{"formula": "orthorhombic In2AlN3", "sg": "Cmc2_1", "xc": "PBE", "modulus of rigidity (Hill average) [GPa]": 67.80, "modulus of elasticity (Hill average) [GPa]": 175.4}
{"formula": "Zn2Ga3AlO8", "sg": "R-3m", "case": "neutral Al-on-Ga antisite, 28-atom cell, from the pure elements", "xc": "PBE+D4", "remark": "doubtful: it includes the strain energy of another functional's geometry", "formation energy [eV]": -3.05}